Calculated properties

Within r2SCAN+rVV10, rhombohedral Ge$_4$As$_2$Te$_7$ (0001) covered by trigonal CaZn$_2$As$_2$ (0001) is found to have an ideal work of separation (W$_{sep}$) of 0.53 J/m^2, a shortest distance across the interface of 2.79 Å and an interfacial dipole of 0.40 eV.
hexagonal ZnO (10-10) covered by cubic BeS (110) was studied in r2SCAN+rVV10, where its ideal work of separation (W$_{sep}$) equals 0.97 J/m^2, its shortest distance across the interface equals 1.53 Å and its interfacial dipole equals 0.54 eV.
Within r2SCAN+rVV10, Pm-3m NiAl(110) on Fm-3m NbN(100) is found to have an ideal work of separation (W$_{sep}$) of 2.01 J/m^2, a shortest distance across the interface of 1.95 Å and a work function of NiAl minus that of NbN of 1.71 eV.
trigonal Ge$_2$Sb$_2$Te$_5$ (0001) covered by SiO$_2$ (100) (P4$_3$2$_1$2) was studied in r2SCAN+rVV10, where its ideal work of separation (W$_{sep}$) equals 0.52 J/m^2, its shortest distance across the interface equals 2.17 Å and its interfacial dipole equals 1.49 eV.
monoclinic HfZrO$_4$ (001) [ferroelectric hafnia (100)] covered by rhombohedral Bi$_2$Te$_2$S (0001) was studied in r2SCAN+rVV10, where its ideal work of separation (W$_{sep}$) equals 0.33 J/m^2, its shortest distance across the interface equals 3.24 Å and its interfacial dipole equals -0.50 eV.
orthorhombic Cu$_3$Sn (001) covered by hexagonal Sr (10-11) was studied in r2SCAN+rVV10, where its ideal work of separation (W$_{sep}$) equals 1.87 J/m^2, its shortest distance across the interface equals 3.03 Å and its work function of Sr minus that of Cu$_3$Sn equals -2.05 eV.
Within r2SCAN+rVV10, CuPd (110) on SnO$_2$ (110) (rutile structure) (remark: this method failed a lab check: a work of adhesion's change between two substrates) is found to have a separation work of 1.61 J/m^2, a work of adhesion W$_{ad}$ (at most 2γ_metal) of 1.61 J/m^2 and a contact angle θ of 100 °.
Within r2SCAN+rVV10, Y(0001) on TiB(210) (FeB structure) is found to have a separation work of 3.04 J/m^2, a work of adhesion W$_{ad}$ (at most 2γ_metal) of 2.42 J/m^2, a contact angle θ of 0 ° and a film–substrate separation of 2.13 Å.